Calculated properties

SevenNet-l3i5 (machine-learned potential) run on CrMo3FeCoB4 [Pm, no. 6] finished: shear modulus (Hill average) = 111.7 GPa, Young's modulus (Hill average) = 297.7 GPa, highest zone-centre vibration of the computed cell = 639.5 cm⁻¹, energy of mixing from Mo4FeCoB4 and Cr4FeCoB4 in the P4/m structure = 18.32 meV/atom, Poisson's ratio (Hill average) = 0.332, longitudinal speed of sound in a polycrystal = 7.378 km/s
PBE+D3(BJ) run on 3R-WS2 [R3m] finished: lattice constant a = 3.156 Å, lattice constant c = 18.10 Å, density = 7.910 g/cm³, mean distance to the nearest neighbour = 2.408 Å, mean spacing of the layers = 6.034 Å [experimental value: a = 3.162, c = 18.5 Å (3R), density = 7.73 g/cm³ (3R)]
HSE06@PBE run on MgCd2Te3(11-20) [P3m1, no. 156], 9.3 Å thick layer finished: computed band gap = 2.3 eV
PBE run on TaW(0 1 0) [Cmmm, no. 65], 6.9 Å thick layer finished: work function = 4.8 eV
PET-MAD-S 1.6 (machine-learned potential) run on ordered AlP0.5Sb0.5 [R3m, no. 160] finished: volume = 25 Å³/atom
WC run on HfZrN2 [P4/mmm], (110) surface, 9.1 Å film (remark: doubtful: it includes the strain energy of another functional's geometry) finished: surface energy = 1.7 J/m2
HSE06@PBE run on CdZnS2 [P3m1], (11-20) surface, 7.9 Å film finished: electron affinity = 3.7 eV
PBE run on Li4PbSe2I2 [P4/mmm, no. 123], Br(I) defect (8-fold site), 1 out of 8 finished: lattice constant a = 4.703 Å, lattice constant c = 11.37 Å, mean distance from the doped site to its 8 nearest neighbours = 2.949 Å, change in volume per atom = -1.271 %
PBE run on BAlSb2(11-20) [R3m, no. 160], 4.0 Å thick layer finished: electron affinity = 4.1 eV
PBEsol run on RbFe2As2 [I4/mmm, no. 139] finished: formation energy = -0.3 eV/atom
LDA run on YVAs4(1 0 0) [Pmn21, no. 31], 7.1 Å thick layer finished: surface energy = 1.0 J/m2
r2SCAN run on ordered Sc0.25In0.5Al0.25N [P-42m, no. 111], Hg(Al) defect, 1 out of 4 finished: net spin moment of the cell = 1 μB, largest spin moment on one atom = 0.142 μB
HSE06@PBE run on ordered Sn0.25Ge0.5Si0.25O2 [C2/m, no. 12], neutral Sn(Ge) defect, simulation box of 36 atoms finished: computed widest gap near the Fermi level = 4.320 eV, computed gap between filled and empty levels = 4.320 eV
GFN1-xTB (tight binding) run on ordered NbWS0.5Se3.5 [Pm, no. 6] finished: density of states within about 0.4 eV of the Fermi level = 0.532 states/eV per atom, shear modulus (Hill average) = 20.87 GPa, Young's modulus (Hill average) = 55.53 GPa, Poisson's ratio (Hill average) = 0.330
PBE run on 3C-silicon carbide [F-43m, no. 216], B(Si) defect, 1 out of 16 finished: substitution energy = 2.3 eV
PBE run on Ti2C (dititanium carbide) [C2/m, no. 12], B(C) defect, 1 out of 12 finished: lattice constant a = 5.358 Å, lattice constant b = 3.092 Å, lattice constant c = 5.144 Å, mean distance from the doped site to its 6 nearest neighbours = 2.170 Å, change in volume per atom = 0.591 %
PBE+D3(BJ) run on MoSSe [P63mc, no. 186], ultrathin sheet, 3-layer stack (remark: doubtful) finished: ionization potential = 3.8 eV
PBEsol run on MgTa2O6 [P42/mnm], (001) surface, 4.6 Å film finished: ionization potential = 7.4 eV
PBEsol run on ordered Zn0.5Cd0.5SnO3 [R3, no. 146] finished: formation energy = -1.6 eV/atom
PET-OMat-S (machine-learned potential) run on ZrCo6Si6 [P6/mmm, no. 191] finished: formation energy = -0.6 eV/atom
PBE run on IrCu5Al4 [C2/m], (010) surface, 6.0 Å film finished: work function = 4.7 eV
PBE+D3(BJ) run on ordered In0.8Al0.2P(1 0 0) [I-4, no. 82], 13.9 Å thick layer finished: ionization potential = 4.4 eV
PET-OMat-S (machine-learned potential) run on FeSi-type manganese monosilicide(0 0 1), 4.5 Å thick layer finished: surface energy = 2.0 J/m2
PBEsol0 run on BiSc3Se2Te2S2, sheet (remark: doubtful) finished: electron affinity = 4.6 eV